{"compound": "a-SiO2 surface terminated by OH (4.1 nm⁻²), with Ru(PhEt)(Et-chd) anchored through Ru to the O of a surface O-H group whose H has moved to the Et-chd ligand", "system": "reaction Ru(PhEt)(Et-chd·H)* + H2 → RuH(PhEt)(Et-chd·H)* + H* (with that H on an atom that held the fragment), 1.45 nm² cell, gas at 10 Pa", "method": "transition-state theory on optB88-vdW//r²SCAN+rVV10", "remark": "not checked against measurements; a by-product's leaving isn't counted; a lower path may exist; a product has no bond to the surface, and might desorb; one patch of a glass that a learned potential made; other bonds change too; the precursor's own reaction is doubtful; the product can fall back, so it assumes a further step that takes 1 s; the saddle may be that of another motion; the slab has a lower form; with estimated vibrations", "log10 of the net rate per site in s⁻¹, ignoring competing reactions (150 °C)": -7.3, "log10 of the net rate per site in s⁻¹, ignoring competing reactions (250 °C)": -7.8, "log10 of the net rate per site in s⁻¹, ignoring competing reactions (350 °C)": -8.1, "log10 of the net rate per site in s⁻¹, ignoring competing reactions (450 °C)": -8.4}
{"compound": "a-Al2O3 (7.2 OH/nm²)", "system": "reaction O-H* + Ru(tmm)(CO)3 → O-Ru(CO)3(tmm·H)* (Ru(tmm)(CO)3 = tricarbonyl(trimethylenemethane)ruthenium) at a full inhibitor layer of (dimethylamino)trimethylsilane (bound by SiMe3(NMe2) + H* → SiC3H9* + C2H7N; 2.7 per nm²), less one molecule per cell,, 1.11 nm² cell, gas at 10 Pa", "method": "transition-state theory on r²SCAN+rVV10", "remark": "not checked against measurements; one patch of a glass that a learned potential made; the product can fall back, so it assumes a further step that takes 1 s; the slab has a lower form; with estimated vibrations", "log10 of the net rate per site in s⁻¹, ignoring competing reactions (150 °C)": -9.3, "log10 of the net rate per site in s⁻¹, ignoring competing reactions (250 °C)": -10.2, "log10 of the net rate per site in s⁻¹, ignoring competing reactions (350 °C)": -10.8}
{"compound": "amorphous Si3N4 with 4.3 NH2 and 4.3 NH per nm²", "system": "reaction N-H* + Ru(C6H6)(chd) → N-Ru(C6H6)(chd·H)* (Ru(C6H6)(chd) = (benzene)(1,3-cyclohexadiene)ruthenium) at a full inhibitor layer of acetic acid (bound by AcOH + NH2* → C2H3O2* + NH3; 4.3 per nm²), 1.16 nm² cell, gas at 10 Pa", "method": "transition-state theory on optB88-vdW//r²SCAN+rVV10", "remark": "not checked against measurements; a spectator ligand has slipped on or left its metal; its edge-sharing tetrahedra may be unusually reactive; one patch of a glass that a learned potential made; the product can fall back, so it assumes a further step that takes 1 s; the slab has a lower form; with estimated vibrations", "log10 of the net rate per site in s⁻¹, ignoring competing reactions (150 °C)": -23.6, "log10 of the net rate per site in s⁻¹, ignoring competing reactions (250 °C)": -22.0, "log10 of the net rate per site in s⁻¹, ignoring competing reactions (350 °C)": -20.9}
{"compound": "Cu(111) (clean surface)", "system": "reaction MoO2Cl2 → MoO2Cl* + Cl* at a full inhibitor layer of ethanol (bound by EtOH → C2H5O* + ½ H2; 4.7 per nm²), 1.48 nm² cell, gas at 10 Pa", "method": "transition-state theory on rev-vdW-DF2//r²SCAN+rVV10", "remark": "not checked against measurements; the product can fall back, so it assumes a further step that takes 1 s; with estimated vibrations", "log10 of the net rate per site in s⁻¹, ignoring competing reactions (250 °C)": 1.6, "log10 of the net rate per site in s⁻¹, ignoring competing reactions (400 °C)": -1.5, "log10 of the net rate per site in s⁻¹, ignoring competing reactions (550 °C)": -3.6}
{"compound": "a-HfO2 (6.7 OH/nm²)", "system": "reaction C2H5S* → C2H4 + S* + H* at a full inhibitor layer of ethanethiol (bound by EtSH + OH* → C2H5S* + H2O; 3.3 per nm²), 1.19 nm² cell", "method": "transition-state theory on rev-vdW-DF2//r²SCAN+rVV10", "remark": "r2SCAN+rVV10 missed its lab check on layers' densities and losses; one patch of a glass that a learned potential made; the reference surface relaxed to a lower form; with estimated vibrations", "log10 of the net rate per site in s⁻¹, ignoring competing reactions (150 °C)": -9.0, "log10 of the net rate per site in s⁻¹, ignoring competing reactions (250 °C)": -4.9, "log10 of the net rate per site in s⁻¹, ignoring competing reactions (350 °C)": -2.1, "log10 of the net rate per site in s⁻¹, ignoring competing reactions (450 °C)": -0.1}
{"compound": "bare W(110)", "system": "reaction HfCp(NMe2)3 → Hf(C5H5)(NMe2)2* + NMe2* (HfCp(NMe2)3 = (cyclopentadienyl)tris(dimethylamido)hafnium) at a full inhibitor layer of octylphosphonic acid (bound by OctPO3H2 → PC8H18O3* + ½ H2; 5.4 per nm²), less one molecule per cell,, 1.48 nm² cell, gas at 10 Pa", "method": "transition-state theory on optB88-vdW//r²SCAN+rVV10", "remark": "not checked against measurements; a surface atom is drawn up, over an unknown barrier; from a constrained structure, not a true saddle; the final products' energy is unknown; the inhibitors move aside, over an unknown barrier; the reference layer relaxed to a lower form; with estimated vibrations", "log10 of the net rate per site in s⁻¹, ignoring competing reactions (150 °C)": -105.6, "log10 of the net rate per site in s⁻¹, ignoring competing reactions (250 °C)": -86.8, "log10 of the net rate per site in s⁻¹, ignoring competing reactions (350 °C)": -74.0}
{"compound": "Cu2O(100) with a bridging OH density of 5.6 nm⁻², as a model of the native oxide on Cu", "system": "reaction O-H* + Ru(tmm)(CO)3 → O-Ru(CO)3(tmm·H)* (Ru(tmm)(CO)3 = tricarbonyl(trimethylenemethane)ruthenium), 1.43 nm² cell, gas at 10 Pa", "method": "transition-state theory on HSE06-D3(BJ)//r²SCAN+rVV10", "remark": "r2SCAN+rVV10 missed its lab check on sticking probabilities; the product can fall back, so it assumes a further step that takes 1 s; with estimated vibrations", "log10 of the net rate per site in s⁻¹, ignoring competing reactions (150 °C)": -13.2, "log10 of the net rate per site in s⁻¹, ignoring competing reactions (250 °C)": -13.4, "log10 of the net rate per site in s⁻¹, ignoring competing reactions (350 °C)": -13.4, "log10 of the net rate per site in s⁻¹, ignoring competing reactions (450 °C)": -13.5}
{"compound": "Ru(0001) (clean surface)", "system": "reaction Ru(dmbd)(CO)3 → C9H9O3Ru* + H* (by C-H scission; Ru(dmbd)(CO)3 = tricarbonyl(2,3-dimethylbutadiene)ruthenium) at a full inhibitor layer of butanal (bound by butanal → C4H7O* + ½ H2; 3.8 per nm²), 1.57 nm² cell, gas at 10 Pa", "method": "transition-state theory on optB88-vdW//r²SCAN+rVV10", "remark": "not checked against measurements; a product has no bond to the surface, and might desorb; an unconfirmed saddle; assumes that the H is carried off; the inhibitors move aside, over an unknown barrier; with estimated vibrations", "log10 of the net rate per site in s⁻¹, ignoring competing reactions (150 °C)": -12.8, "log10 of the net rate per site in s⁻¹, ignoring competing reactions (250 °C)": -10.9, "log10 of the net rate per site in s⁻¹, ignoring competing reactions (350 °C)": -9.6}
{"compound": "Mo(110) (clean surface)", "system": "reaction BuSH → SBu* + H* (by S-H scission; BuSH = butanethiol), 1.12 nm² cell, gas at 10 Pa", "method": "transition-state theory on r²SCAN+rVV10", "remark": "this method missed its lab check on sticking probabilities", "log10 of the net rate per site in s⁻¹, ignoring competing reactions (150 °C)": 4.4, "log10 of the net rate per site in s⁻¹, ignoring competing reactions (250 °C)": 4.4, "log10 of the net rate per site in s⁻¹, ignoring competing reactions (350 °C)": 4.3, "log10 of the net rate per site in s⁻¹, ignoring competing reactions (450 °C)": 4.3}
{"compound": "bare TiN(100) slab", "system": "reaction Mo(cht)(CO)3 → Mo(cht)(CO)2* + CO* (Mo(cht)(CO)3 = tricarbonyl(cycloheptatriene)molybdenum) at a full inhibitor layer of butylphosphonic acid (bound by BuPO3H2 → PC4H10O3* + ½ H2; 5.6 per nm²), less one molecule per cell,, 1.78 nm² cell, gas at 10 Pa", "method": "transition-state theory on r²SCAN+rVV10", "remark": "not checked against measurements; a surface atom is drawn up, over an unknown barrier; from a constrained structure, not a true saddle; its electronic state is in doubt; the final products' energy is unknown; with estimated vibrations", "log10 of the net rate per site in s⁻¹, ignoring competing reactions (150 °C)": -94.7, "log10 of the net rate per site in s⁻¹, ignoring competing reactions (250 °C)": -77.2, "log10 of the net rate per site in s⁻¹, ignoring competing reactions (350 °C)": -65.3}
{"compound": "hydroxylated m-ZrO2(-111) slab carrying 4.5 bridging OH per nm²", "system": "reaction HfI4 → HfI3* + I*, 1.33 nm² cell, gas at 10 Pa", "method": "transition-state theory on r²SCAN+rVV10", "remark": "this method missed its lab check on sticking probabilities; includes a rearrangement of the surface; the product can fall back, so it assumes a further step that takes 1 s", "log10 of the net rate per site in s⁻¹, ignoring competing reactions (150 °C)": 0.3, "log10 of the net rate per site in s⁻¹, ignoring competing reactions (250 °C)": 0.3, "log10 of the net rate per site in s⁻¹, ignoring competing reactions (350 °C)": 0.3, "log10 of the net rate per site in s⁻¹, ignoring competing reactions (450 °C)": 0.3}
{"compound": "a-Ta2O5 (4.7 OH/nm²)", "system": "reaction C5H7O2* + H2O → Hacac + OH* at a full inhibitor layer of acetylacetone (enol) (bound by Hacac + OH* → C5H7O2* + H2O; 3.1 per nm²), 1.27 nm² cell, gas at 10 Pa", "method": "transition-state theory on HSE06-D3(BJ)//r²SCAN+rVV10", "remark": "r2SCAN+rVV10 missed its lab check on layers' densities and losses; one patch of a glass that a learned potential made; the loss may only thin the layer; the slab has a lower form; the top comes before the co-reactant splits; with estimated vibrations", "log10 of the net rate per site in s⁻¹, ignoring competing reactions (150 °C)": -3.7, "log10 of the net rate per site in s⁻¹, ignoring competing reactions (250 °C)": -1.5, "log10 of the net rate per site in s⁻¹, ignoring competing reactions (350 °C)": -0.1, "log10 of the net rate per site in s⁻¹, ignoring competing reactions (450 °C)": 0.6}
{"compound": "a-TiO2 (4.1 OH/nm²)", "system": "reaction HfCl4 → HfCl3* + Cl*, 1.46 nm² cell, gas at 10 Pa", "method": "transition-state theory on ωB97M-V//r²SCAN+rVV10", "remark": "r2SCAN+rVV10 missed its lab check on sticking probabilities; one patch of a glass that a learned potential made; other bonds change too; the product can fall back, so it assumes a further step that takes 1 s", "log10 of the net rate per site in s⁻¹, ignoring competing reactions (150 °C)": -6.2, "log10 of the net rate per site in s⁻¹, ignoring competing reactions (250 °C)": -5.1, "log10 of the net rate per site in s⁻¹, ignoring competing reactions (350 °C)": -4.4, "log10 of the net rate per site in s⁻¹, ignoring competing reactions (450 °C)": -3.9}
{"compound": "amorphous WO3, OH coverage 4.1 nm⁻² (native WOx model)", "system": "reaction O-[C3H9Si]* + HfCl4 → O-HfCl3* + [C3H9Si]Cl at a full inhibitor layer of (dimethylamino)trimethylsilane (bound by SiMe3(NMe2) + H* → SiC3H9* + C2H7N; 2.7 per nm²), less one molecule per cell,, 1.46 nm² cell, gas at 10 Pa", "method": "transition-state theory on HSE06-D3(BJ)//r²SCAN+rVV10", "remark": "not checked against measurements; one patch of a glass that a learned potential made; with estimated vibrations", "log10 of the net rate per site in s⁻¹, ignoring competing reactions (150 °C)": -14.7, "log10 of the net rate per site in s⁻¹, ignoring competing reactions (250 °C)": -11.1, "log10 of the net rate per site in s⁻¹, ignoring competing reactions (350 °C)": -9.4}